Computed values

| Compound | Space group | Functional | Result |
|---|---|---|---|
| triclinic Na2AgTlBr5Cl | P1 | r2SCAN | cell volume per atom 28.8 A^3/atom |
| monoclinic BaSr2Cu6Al3 | C2/m | MACE-MPA-0 (machine-learned potential) | GH 25.97 GPa; Hill Young's modulus EH 65.61 GPa; max. Γ phonon freq. (computed cell) 301.6 cm⁻¹; enthalpy of mixing ΔH_mix from the R-3m end members BaCu2Al and SrCu2Al 3.184 meV per atom; Poisson's ratio νH in the Hill approximation 0.263; polycrystalline longitudinal elastic wave velocity vl 4.109 km/s |